Simulation summary

ωB97M-V//ωB97X-D3(BJ) gives the gas-phase dissociation RuCp(CO) → RuCp + CO (remark: not checked against measurements) a BDE at 0 K of 2.14 eV.
PBEsol (partly with r2SCAN force constants) + T-matrix predicts that selenium incorporated on the carbon sublattice in 4H-carborundum (4H structure, h site of the C sublattice, charge-neutral defect) (remark: not checked against measurements; from a small supercell, whose images affect the defect strongly) has a phonon frequency at the scattering resonance of 4.6 THz.
HSE06 ΔSCF on r2SCAN geometries gives chlorine incorporated on the sulfur sublattice paired with the sulfur vacancy in 2H-tungsten(IV) sulfide (2H polytype, at the measured lattice, charge -1, atom: Cl with 3 W at 2.43 to 2.44 Å and 2 S at 3.10 Å, part of the defect) (remark: such values missed their lab check, which had only other elements) a Cl 2p XPS chemical shift vs. Cl on the S site (q = +1) of -1.19 eV.
PBEsol ΔSCF on r2SCAN+rVV10 geometries predicts that a C atom (in C10H14IrO4; bonded to 3 H and C; one of 4 alike) of the adsorbed product of the step N-H* + Ir(acac)3 → N-Ir(acac)2* + Hacac on β-Si3N4(0001) with 6.0 NH2 and 6.0 NH per nm² (coverage 0.67 per nm²) (remark: not checked against measurements; the product may have lower forms) has a core-level C 1s binding-energy shift (relative to C bonded to 3 H and C in gaseous Ir(acac)3) of -0.57 eV.
rev-vdW-DF2 gives CH₃CHI* on Cu(111) (remark: this method missed its lab check) a formation energy w.r.t. CH₄(g) + HI(g) + H₂(g) of 1.45 eV.
r2SCAN predicts that Ti at the coincidence interface of Ir(111) with Ti-terminated TiN(111) (substituting on the most compressed Ir site, one solute atom per 1.02 nm², matched at 16:13 surface cells, rotated by 13.9°, TiN strained by 0.8% and 0.8%) (remark: not checked against measurements; an idealized interface, with no sites tried inside the TiN) has a solute segregation energy, referenced to a substitutional site in bulk Ir (negative values favour segregation) of 0.30 eV.
LC-ωPBE-D3(BJ)/SMD//B3LYP-D4 predicts that the aqueous cleavage of the Si-Si bond of SiH2(OH)-SiH2BH3⁻ (a cluster model of boron-doped silicon) by F⁻ (with 3 extra explicit water molecules and 1 M etchant, via an associative route) (remark: this method missed its lab check; continuum solvation is poor at so high a charge) has a ΔG‡ at 25 °C (maximum rise in G from the reactants or any prior minimum) of 147.4 kJ/mol and a log10(k_Eyring/s⁻¹) per bond at 25 °C with 1 mol/L etchant of -13.0.
PBEsol on r2SCAN geometries predicts that the γ-line for a rigid shift of 1/2[1-10] on the (001) plane of TiSi₂ (titanium disilicide) (Fddd) (2.13 Å gap between the atomic planes sheared past each other, unit cell with b < a < c) (remark: not checked against measurements) has an unstable stacking fault energy γ_usf with relaxation only normal to the slip plane of 1456 mJ/m².
B2GP-PLYP-D3(BJ)//ωB97X-D3(BJ) gives the gas-phase dissociative electron attachment e⁻ + MgCp(NHMe) → Mg(NHMe) + Cp⁻ (remark: not checked against measurements) a 0 K thermochemical threshold energy of 1.73 eV.
optB88-vdW//r2SCAN+rVV10 gives a full inhibitor layer of methanesulfonic acid (bound by MeSO3H + OH* → CH3SO3* + H2O) on OH-terminated amorphous Al₂O₃ (7.2 OH nm⁻²) (A = 1.11 nm², θ = 3.6 molecules nm⁻²) (remark: r2SCAN+rVV10 missed its lab check on layers' densities and losses; one patch of a glass that a learned potential made; the slab has a lower form) a reaction energy per molecule, averaged over the layer of -1.01 eV and a ΔE_rxn for re-adsorbing the most weakly bound molecule of -0.71 eV.
DD-RSH-CAM predicts that germanium incorporated on the arsenic sublattice in cubic gallium monoarsenide (remark: spin-orbit coupling matters here, and is left out; may be too deep; this method missed its lab check) has a (0/−) charge transition level above the VBM of 0.25 eV and a (0/−) charge transition level below the CBM of 1.32 eV. As measured, GaAs (zincblende, F-43m) has a defect level above the valence band of 0.0404 eV (for Ge, acceptor).
HSE06 on r2SCAN geometries gives an O atom (bonded to 1 In, 1 Ga and 2 Zn; 2.88 Å from the defect) at an O vacancy holding one H (charge -1; as H on metal; the missing O was bonded to 2 In and 1 Ga; nearest metals In at 1.4 Å, In at 2.1 Å, Ga at 2.7 Å, Ga at 3.2 Å and Zn at 3.2 Å) in InGaZnO₄ (amorphous, low density, 5.53 g/cm³) (remark: such values missed their lab check; a learned potential made the glass; it may ionize in a larger cell; metals trap two of the electrons, and in HSE06 such forms are almost never as stable as charge +1) a ¹⁷O quadrupolar coupling constant C_Q of -2.20 MHz.
r2SCAN+rVV10 gives the etch step H(g) → H (on its neighbour Si), with the surface's Si-Si parted (the first reaction of H• near the Ge-Si dimer bond of (*Ge)2(*SiH)GeH) on Si0.5Ge0.5(100)-(2×1), with one H on each dimer atom (1.22 nm² cell) (remark: not checked against measurements; one random arrangement of the alloy) a product energy with respect to the separated reactants of -1.03 eV.
rev-vdW-DF2 predicts that one Ne atom on free-standing pristine monolayer 1H-TaS2 (in its well within the opening) has a distance from the midplane of the sheet of 0.00 angstrom, a net Bader charge of neon of -0.10 e, a distance from the guest Ne to the nearest Ta atom in the sheet of 2.17 angstrom, an average in-plane displacement of the opening's nearest atoms away from the guest of 0.25 angstrom, a maximum atomic displacement in the sheet of 0.26 angstrom and a total spin magnetic moment of 0.00 μB.
B2GP-PLYP-D3(BJ)//ωB97X-D3(BJ) gives the gas-phase electron-impact dissociative ionization ZnHI + e⁻ → H⁺ + ZnI + 2e⁻ (remark: not checked against measurements) a 0 K thermochemical threshold energy of 16.70 eV.
LAK on r2SCAN geometries gives an O atom (bonded to 2 In and 1 Ga at 1.83 to 2.14 Å) in amorphous In-Ga-Zn oxide (In:Ga:Zn = 4:2:3) (defect-free, quenched sample 5) (remark: such values missed their lab check; a learned potential made the glass) a ¹⁷O quadrupolar coupling constant C_Q of 3.52 MHz.